formula; space group; system; functional; remark; result
TiNbCo4; No. 216; -; DFT-PBE; -; N(E) within ~0.4 eV of E_F 1.442 states/eV per atom
Co2NiSi6; No. 164; -; DFT (LDA); -; N(E) within ~0.4 eV of E_F 0.223 states/eV per atom
Ge2Si5C; No. 25; point defect Va_C^{×}, 32-atom cell; GFN1-xTB (tight binding); -; N(E) within ~0.4 eV of E_F 0.239 states/eV per atom
Co3NiFe4; No. 229; point defect Mn_Ni, 1 in 4; DFT-PBE; -; "N(E) within ~0.4 eV of E_F 0.865 states/eV per atom; spin polarization near E_F -50.82 %; total magnetization of the cell 69.58 μB; largest local magnetic moment (spin contribution) 2.801 μB"
ScTaSe2Te2; No. 156; point defect Bi_Te (next to 3 Ta), 25% Bi; optB88-vdW; -; N(E) within ~0.4 eV of E_F 0.565 states/eV per atom
MnFeNi6; No. 123; under -2% of biaxial strain in the (001) plane; DFT-PBE; -; "N(E) within ~0.4 eV of E_F 0.817 states/eV per atom; spin polarization near E_F -19.18 %; largest local magnetic moment (spin contribution) 3.114 μB"
MoTe2; P21/m; Bi substituting for Te (site 2 of 4), 12.5% Bi; rev-vdW-DF2; -; N(E) within ~0.4 eV of E_F 0.432 states/eV per atom
ZnFe7; No. 123; middle pair; DFT-PBEsol; -; "N(E) within ~0.4 eV of E_F 0.929 states/eV per atom; spin polarization near E_F 3.83 %; total magnetization of the cell 31.24 μB; largest local magnetic moment (spin contribution) 2.291 μB; pair interaction energy E_int (negative values indicate attraction) -0.166 eV"
PtPd5Si3; Amm2; -; r2SCAN+D3(BJ)+SOC; -; N(E) within ~0.4 eV of E_F 0.211 states/eV per atom
TaMo3S6Se2; No. 44; point defect Va_Se^{×}, 24-atom cell; GFN1-xTB (tight binding); -; N(E) within ~0.4 eV of E_F 0.373 states/eV per atom
ZrTa2C3; P-3m1; neutral H interstitial, 36-atom cell; AM05; -; N(E) within ~0.4 eV of E_F 0.279 states/eV per atom
ordered InP0.5Sb0.5; No. 160; -; PBE+D3(BJ); -; N(E) within ~0.4 eV of E_F 0.070 states/eV per atom
Si2GeC; No. 115; -; GFN1-xTB (tight binding); -; "N(E) within ~0.4 eV of E_F 0.111 states/eV per atom; alloy formation enthalpy from the P-4m2 parent compounds Ge3C and Si3C -238.8 meV per atom"
ordered MoSSe0.25Te0.75; No. 156; point defect Li_i^{×}, 36-atom cell; PBE+D3(BJ); doubtful; N(E) within ~0.4 eV of E_F 0.157 states/eV per atom
beta-nickel monosulfide; -; point defect Cl_S, 16.7% Cl; DFT (LDA); -; N(E) within ~0.4 eV of E_F 0.599 states/eV per atom
LiAuSn2; No. 164; -; DFT-r2SCAN; -; N(E) within ~0.4 eV of E_F 0.342 states/eV per atom